Computed values

[r2SCAN meta-GGA] a-InGaZnO₄ (low density, 5.53 g/cc), Zn atom (neighbours O at 1.98, 2.05, 2.08 and 2.09 Å; H at 1.75 Å; nearest metal Ga at 3.03 Å; 1.75 Å from the defect) at interstitial H (charge -1; as H on metal; nearest metals Zn at 1.8 Å, In at 1.9 Å, Ga at 2.6 Å, Zn at 2.7 Å and Ga at 3.4 Å) (remark: such values missed their lab check; a learned potential made the glass; usually not the lowest form at this charge): C_Q(⁶⁷Zn) = 19.0 MHz, quadrupolar asymmetry parameter ηQ = 0.40